Task: estimate the DFT (r2SCAN) result for phosphorus-site germanium (GeP) in LiZnPO₄ [I4̄] (on 1 of 5 sublattice sites).
Answer: net spin moment of the cell 1 μB and largest spin moment on one atom 0.170 μB

Task: estimate the DFT (PBEsol) result for a neutral Mg vacancy in MgAl4O7 [C2/c] (48-atom cell).
Answer: net spin moment of the cell 2 μB and largest spin moment on one atom 0.378 μB

Task: estimate the DFT (r2SCAN) result for In substituting for Zn (site 1 of 5) in CdZn5SSe5 [P3m1] (1 in 15) (remark: doubtful: the moment doesn't fit the electron count, so bands are partly filled on this k-mesh).
Answer: net spin moment of the cell 0.875 μB and largest spin moment on one atom 0.210 μB

Q: What does r²SCAN+D4 give for As substituting for O in Mg2SiO4 [Fd-3m] (1 in 16)?
A: The net spin moment of the cell is 1 μB and the largest spin moment on one atom is 0.340 μB.

Q: What does vdW-DF-cx give for a neutral indium vacancy (VIn) (site 3 of 7) in In₇GaPAs₇ [P1] (32-atom host supercell) (remark: doubtful)?
A: The net spin moment of the cell is 0.130 μB and the largest spin moment on one atom is 0.053 μB.

Task: estimate the DFT (r2SCAN) result for a neutral Cu interstitial in TiSiO4 [P63mc] (36-atom cell).
Answer: net spin moment of the cell 1 μB and largest spin moment on one atom 0.297 μB

Task: estimate the DFT (r2SCAN) result for oxygen-site nitrogen (NO) (site 2 of 3) in LiTaO₃ [P1̄] (on 1 of 18 sublattice sites).
Answer: net spin moment of the cell 1 μB and largest spin moment on one atom 0.663 μB

Task: estimate the MGGAC result for a neutral fluorine self-interstitial (Fᵢ) in AcGaF₆ [R3̄m] (24-atom host supercell).
Answer: net spin moment of the cell 1 μB and largest spin moment on one atom 0.491 μB

Task: estimate the rVV10 result for a neutral O interstitial in NiCO5 [P1] (35-atom cell) (remark: doubtful: a missing or small moment may come from starting with too little spin, or none).
Answer: net spin moment of the cell 10 μB

Task: estimate the DFT (PBEsol) result for N substituting for O (4-fold site) in LiO2 [P21/c] (1 in 32).
Answer: net spin moment of the cell 1 μB and largest spin moment on one atom 0.214 μB

Q: What does DFT (r2SCAN) give for Li substituting for Ge in In2Ge2O7 [Fd-3m] (1 in 8)?
A: The net spin moment of the cell is 3 μB and the largest spin moment on one atom is 0.320 μB.

Task: estimate the DFT (PBEsol) result for copper-site zirconium (ZrCu) in CuBC₄N₄ [P4̄3m] (on 1 of 4 sublattice sites).
Answer: net spin moment of the cell 1 μB and largest spin moment on one atom 0.249 μB

Task: estimate the DFT (PBEsol) result for a neutral zinc vacancy (VZn) (6-fold site) in CdZnSiO₄ [Cm] (28-atom host supercell).
Answer: net spin moment of the cell 1.999 μB and largest spin moment on one atom 0.401 μB

Q: What does DFT (r2SCAN) give for Mn substituting for Ir (4-fold site) in Sc2VIr5B2 [P4/mbm] (1 in 20) (remark: doubtful)?
A: The net spin moment of the cell is 5.656 μB.

Q: What does DFT (r2SCAN) give for zinc-site indium (InZn) in ZnTiNb₂O₈ [P2] (on 1 of 4 sublattice sites)?
A: The net spin moment of the cell is 1 μB and the largest spin moment on one atom is 0.140 μB.

Q: What does DFT (PBEsol) give for I substituting for S (site 2 of 3) in Cu3PS4 [Pmn21] (6.25% I) (remark: doubtful: the moment doesn't fit the electron count, so bands are partly filled on this k-mesh)?
A: The net spin moment of the cell is 0.711 μB and the largest spin moment on one atom is 0.121 μB.

Q: What does r²SCAN+D3(BJ) give for barium-site cesium (Cs_Ba) (7-fold site) in Ba₃VO₆ [Cmc2₁] (Cs doping level: 8.33%) (remark: doubtful: the cells may differ in a second way, such as a distortion that only some of them made, so their differences needn't come from the stated change)?
A: The net spin moment of the cell is 5 μB.

Q: What does DFT (r2SCAN) give for a neutral Ag interstitial in KAgZrF6 [P312] (27-atom cell)?
A: The net spin moment of the cell is 1 μB and the largest spin moment on one atom is 0.109 μB.

Task: estimate the r²SCAN+D3(BJ)-ATM result for aluminum-site tin (SnAl) in monoclinic AlNbO₄ (on 1 of 6 sublattice sites).
Answer: net spin moment of the cell 1 μB and largest spin moment on one atom 0.340 μB

Q: What does HISS give for selenium-site sulfur (SSe) (next to 3 Cr and 1 Mn) in AgCr₄MnSe₈ [I4̄m2] (on 1 of 16 sublattice sites)?
A: The net spin moment of the cell is 32.01 μB and the largest spin moment on one atom is 4.487 μB.

Q: What does DFT (PBEsol) give for a neutral potassium self-interstitial (Kᵢ) in rock-salt KH (32-atom host supercell) (remark: doubtful)?
A: The net spin moment of the cell is 0.333 μB and the largest spin moment on one atom is 0.003 μB.

Task: estimate the BEEF-vdW result for neutral scandium on the iridium site (ScIr) in CsCl-type ScIr (32-atom host supercell) (remark: doubtful).
Answer: net spin moment of the cell 0.388 μB and largest spin moment on one atom 0.112 μB

Task: estimate the DFT (PBEsol) result for a neutral Gd vacancy (site 3 of 4) in Ba3Gd4O9 [R3] (32-atom cell).
Answer: net spin moment of the cell 46 μB and largest spin moment on one atom 6.835 μB

Q: What does DFT (PBEsol) give for niobium-site hafnium (HfNb) in NbCo₄Ni [F4̄3m] (on 1 of 4 sublattice sites) (remark: doubtful)?
A: The net spin moment of the cell is 16.95 μB.